First-principles data

With r²SCAN, we obtain for GaNiCoZr (F4̄3m, cubic) an electrons per atom (filled shells, Ga 4s) of 1.2, a band centre from the Fermi level (filled shells, Ga 4s) of -7.50 eV, an electrons per atom (filled shells, Ga 4p) of 2.7 and a band centre from the Fermi level (filled shells, Ga 4p) of -3.34 eV.